Computed values

formula; space group; case; theory; remark; ΔE_f [eV]
Ca2AuO2Br; R-3m, #166; V_Au[0], 24-atom cell, μ_i = μ_i(pure element); PBEsol; -; 2.15
Ca4Cu3Al; Pmm2, #25; V_Al[0], 32-atom cell, μ_i = μ_i(pure element); PET-OMat-S (machine-learned potential); -; 0.68
ordered WS0.25Te1.75; Pm, #6; S_Te[0] (site 5 of 7), 24-atom cell, μ_i = μ_i(pure element); r²SCAN+rVV10+SOC; doubtful: it includes the strain energy of another functional's geometry; -1.24
Ag5Pb2O6; P-31m; neutral Ag vacancy (3-fold site), 26-atom cell, from the pure elements; TPSS; doubtful: it includes the strain energy of another functional's geometry; 0.40
La3Zn8In3; C2/m, #12; La_In[0] (8-fold site), 28-atom cell, μ_i = μ_i(pure element); PBEsol; -; 0.83
Ti3InO; Cmcm, #63; Ti_In[0], 30-atom cell, μ_i = μ_i(pure element); vdW-DF2; doubtful: it includes the strain energy of another functional's geometry; -0.22
TiTaO4; P21/c; neutral O vacancy (next to 1 Ta and 2 Ti), 36-atom cell, from the pure elements; SevenNet-l3i5 (machine-learned potential); -; 5.52
Ti3Mo4RuN8; Cm, #8; V_N[0] (site 3 of 8), 32-atom cell, μ_i = μ_i(pure element); HSE06; doubtful: it includes the strain energy of another functional's geometry; 2.09
AuCu3Zn4; P4/mmm, #123; V_Au[0], 32-atom cell, μ_i = μ_i(pure element); r2SCAN; -; 1.11
Ti3GeO8; P2, #3; O_i[0], 24-atom cell, μ_i = μ_i(pure element); HSE06; -; 2.68
Hf4Bi2AsP; P-3m1; neutral P interstitial, 32-atom cell, from the pure elements; r2SCAN; -; 2.88
NbAu2Ag; Cm, #8; V_Nb[0], 36-atom cell, μ_i = μ_i(pure element); PBEsol; -; 1.50
RuRhTe4; P21/c; neutral Ru vacancy, 24-atom cell, from the pure elements; r2SCAN; -; 0.88
KLaGeS4; P21, #4; Ge_S[0] (site 3 of 4), 28-atom cell, μ_i = μ_i(pure element); PET-OMat-S (machine-learned potential); -; 3.53
La3Ag3Zn8; C2/m, #12; V_La[0] (site 2 of 2), 28-atom cell, μ_i = μ_i(pure element); PBEsol; -; 3.21
TiPt3Si3Ge; Pm, #6; Ge_Si[0] (next to 5 Pt, 2 Si and 1 Ti), 32-atom cell, μ_i = μ_i(pure element); HSE06; doubtful: it includes the strain energy of another functional's geometry; 0.37
TiW2Mo4Al; R-3m, #166; W_Ti[0], 32-atom cell, μ_i = μ_i(pure element); r2SCAN; -; 0.18
ordered InP0.4Sb0.6; Cm, #8; Sb_In[0] (site 3 of 5), 40-atom cell, μ_i = μ_i(pure element); PET-OMat-S (machine-learned potential); -; 1.15
Ga2BN3; Imm2, #44; Ga_B[0], 30-atom cell, μ_i = μ_i(pure element); WC; doubtful: it includes the strain energy of another functional's geometry; 1.34
BiSF; P63mc; neutral S interstitial, 24-atom cell, from the pure elements; AM05; doubtful: it includes the strain energy of another functional's geometry; 1.10
Tl2CO3; C2/m; neutral O vacancy (site 2 of 2), 36-atom cell, from the pure elements; WC; doubtful: it includes the strain energy of another functional's geometry; 4.16
Cd3HgZn3S7; R3m; neutral S vacancy (site 3 of 7), 42-atom cell, from the pure elements; HSE06; doubtful: it includes the strain energy of another functional's geometry; 2.03
Hf4SSe4Te3; P1, #1; V_Hf[0] (next to 2 S and 4 Se), 24-atom cell, μ_i = μ_i(pure element); r²SCAN+D3(BJ)-ATM+SOC; doubtful: it includes the strain energy of another functional's geometry; 7.00
Mn3AuN; Pm-3m; neutral B interstitial, 35-atom cell, from the pure elements; PBEsol; not the ground state; 0.48